Calculated properties

DFT (PBEsol) gives a (10-10)-oriented Nb2CuAl3 surface (P6_3/mmc) (8.8 Å thick layer) a workfunction of 4.26 eV.